HSE06 hybrid DFT gives Zn2Ru3Si (space group P2/m, monoclinic) a calculated band gap of 0.00 eV. r2SCAN meta-GGA predicts that Ta2Mg3CaN6 (space group P1, triclinic) (lattice fixed to that of CaMg3As2N6) (remark: without LO-TO splitting) has a highest Γ-point phonon frequency of 938 cm⁻¹. PET-OMat-S (machine-learned potential) gives RuRh2Ta (space group P4/mmm, tetragonal) an elastic stiffness constant C44 of 177.0 GPa, a Voigt-Reuss-Hill Poisson ratio ν_VRH of 0.277, an aggregate compressional wave velocity V_P of 5.623 km/s, a S-wave velocity of the polycrystalline material of 3.123 km/s and a θ_D from elastic constants of 422.2 K. PET-OMat-S (machine-learned potential) predicts that PdV (space group P4/nmm, tetragonal) has a lowest zone-center optical phonon frequency (negative if imaginary) of 113.9 cm⁻¹.